Calculated properties

Ag2CdMnCl6 (R3)
functional: PBEsol
magnetic moment: 0.50 μB per atom

MnSTe (P-6m2)
functional: rev-vdW-DF2
magnetic moment: 0.40 μB per atom

brezinaite (Cr3S4) (C2/m)
functional: LAK
remark: not the ground state
magnetic moment: 1.43 μB per atom

VNbO4 (Cmmm)
functional: PBE
magnetic moment: 0.30 μB per atom